Simulation summary

1. Y3C2Bi in P6_3/mmc: DFT-r2SCAN E_form -0.6 eV per atom
2. KNdSiS4 in P2_1: r2SCAN+rVV10 electron occupation of the 3p subshell per potassium atom 6.0, K 3p-band center vs. VBM (occupied states) -12.67 eV, electron occupation of the 5d subshell per neodymium atom 1.7, electron occupation of the 3p subshell per silicon atom 2.2, electron occupation of the 3p subshell per sulfur atom 4.8, S 3p-band center vs. VBM (occupied states) -1.78 eV